Calculated properties

PtSnS4, isolated sheet, strained +2% along both in-plane axes | LDA | electron affinity: 5.20 eV
Ge2SiP3, isolated sheet, strained +1.5% along both in-plane axes | HSE06@PBE | electron affinity: 3.81 eV
ordered ZrS0.25Se1.75, isolated sheet | PBE | electron affinity: 5.15 eV
ordered W0.5Mo0.5Se2, isolated sheet, strained +2% along both in-plane axes | LDA | electron affinity: 4.02 eV
Bi2AsSb3Se4Te5, isolated sheet | HSE06@PBE (remark: doubtful) | electron affinity: 4.15 eV
ordered AsBrCl0.5I1.5, isolated sheet | MS2 (remark: doubtful) | electron affinity: 4.03 eV
MoSSe, isolated sheet | PBE (remark: doubtful) | electron affinity: 3.54 eV
Sn3S2Se4, isolated sheet | LDA (remark: doubtful) | electron affinity: 5.51 eV